Calculated properties

monoclinic MnReFe4Al6 [C2/m]
functional: DFT-PBEsol
remark: doubtful: the cell and its end members may not have kept one structure
energy of mixing from MnFe2Al3 and ReFe2Al3 in the Cmmm structure: 6.634 meV/atom